Calculated properties

At the PET-MAD-S 1.6 (machine-learned potential) level, MgCd4Zn3Te8 [P3m1] shows a formation enthalpy of -0.63 eV atom⁻¹. According to AM05, tetragonal La3SnN2 [I4/mmm] has a formation enthalpy of -1.19 eV atom⁻¹. At the SevenNet-l3i5 (machine-learned potential) level, tetragonal AgNi [P4/mmm] shows a formation enthalpy of 0.27 eV atom⁻¹. At the DFT-PBEsol level, trigonal Sm2O2Se [P-3m1] shows a formation enthalpy of -2.80 eV atom⁻¹. At the rMS-RPBEl level, triclinic Bi2SO5 [P1] (remark: doubtful: it includes the strain energy of another functional's geometry) shows a formation enthalpy of -1.01 eV atom⁻¹. According to r2SCAN+D3(BJ), rhombohedral Ba2AuN [R-3m] (remark: doubtful: it includes the strain energy of another functional's geometry) has a formation enthalpy of -0.66 eV atom⁻¹. At the MS-PBEl level, Zr2TiSe3Te3 [P3m1] (remark: doubtful: it includes the strain energy of another functional's geometry) shows a formation enthalpy of -1.08 eV atom⁻¹. According to SCAN+rVV10, cubic Sr2TiOsO6 [Fm-3m] has a formation enthalpy of -2.78 eV atom⁻¹. At the DFT-r2SCAN level, orthorhombic Mg5Cu3 [Cmmm] shows a formation enthalpy of -0.01 eV atom⁻¹. At the RPA@PBEsol level, cubic VAu [Pm-3m] (remark: doubtful: it includes the strain energy of another functional's geometry) shows a formation enthalpy of 0.10 eV atom⁻¹. According to SevenNet-l3i5 (machine-learned potential), LaY2Co4Pb2 [C2/m] has a formation enthalpy of -0.21 eV atom⁻¹. According to LAK, rhombohedral MgPb3S4 [R-3m] (remark: doubtful: it includes the strain energy of another functional's geometry) has a formation enthalpy of -0.90 eV atom⁻¹. At the DFT-HSE06 level, tetragonal LaPt3Ge [P4mm] shows a formation enthalpy of -1.09 eV atom⁻¹. According to BEEF-vdW, cubic Ba2RuCdO6 [Fm-3m] has a formation enthalpy of -1.84 eV atom⁻¹. According to MACE-MPA-0 (machine-learned potential), rhombohedral SrCa2Ni9 [R-3m] has a formation enthalpy of -0.11 eV atom⁻¹. At the DFT (LDA) level, HfTaZr2Ge2 [P4mm] shows a formation enthalpy of -0.47 eV atom⁻¹. According to vdW-DF-C09, monoclinic Rh3Cu7 [Cm] (remark: doubtful: it includes the strain energy of another functional's geometry) has a formation enthalpy of 0.06 eV atom⁻¹. At the SevenNet-l3i5 (machine-learned potential) level, Mg3LaY2Ag3 [Amm2] shows a formation enthalpy of -0.28 eV atom⁻¹. At the DFT-PBEsol level, orthorhombic TiRh [Pmma] shows a formation enthalpy of -0.76 eV atom⁻¹. As measured, TiRh (phase not stated) has a formation enthalpy of -143 kJ/mol, or -0.741 eV/atom (calorimetry at 1400 K, high-temperature mixing calorimetry). According to DFT-HSE06, orthorhombic Zn2Hg2S3Te [Pmmm] (remark: doubtful: it includes the strain energy of another functional's geometry) has a formation enthalpy of -0.15 eV atom⁻¹. According to DFT-r2SCAN, Ga2SbAs [Ima2] (remark: doubtful: a label or description may not fit the structure that was computed) has a formation enthalpy of -0.22 eV atom⁻¹. At the r2SCAN-L level, hexagonal Li3PdGa2Al3 [P-62m] shows a formation enthalpy of -0.40 eV atom⁻¹. According to RPA@r2SCAN, tetragonal CoPtNi2Ge2 [P4mm] (remark: doubtful: a missing or small moment may come from starting with too little spin, or none) has a formation enthalpy of -0.22 eV atom⁻¹. At the MACE-MPA-0 (machine-learned potential) level, TaCr2BC [Pmc21] shows a formation enthalpy of -0.09 eV atom⁻¹.